{"compound": "CH3O adsorbed on Mo(321) precovered with 1.2 PhEt per nm²", "system": "1.67 nm² cell, PhEt: ethylbenzene", "method": "r²SCAN+rVV10//rev-vdW-DF2", "remark": "the same calculation in rev-vdW-DF2 missed its lab check on clean surfaces; the clean surface's cell may differ in width", "change in adsorbate binding energy from the clean surface (positive = weakened, negative = strengthened) [eV]": 0.03}
{"compound": "atomic H adsorbed on Ru(0001) precovered with 1.9 cod per nm²", "system": "1.59 nm² cell, cod: 1,5-cyclooctadiene", "method": "rev-vdW-DF2", "remark": "this method missed its lab check on clean surfaces; the clean surface's cell may differ in width", "change in adsorbate binding energy from the clean surface (positive = weakened, negative = strengthened) [eV]": 0.12}
{"compound": "OH adsorbed on the (211) face of iridium after preadsorption of 1.6 C5H4CH3 groups per nm²", "system": "supercell area of 1.82 nm²", "method": "RPBE//rev-vdW-DF2", "remark": "the same calculation in rev-vdW-DF2 missed its lab check on clean surfaces; the clean surface's cell may differ in width", "change in adsorbate binding energy from the clean surface (positive = weakened, negative = strengthened) [eV]": 0.09}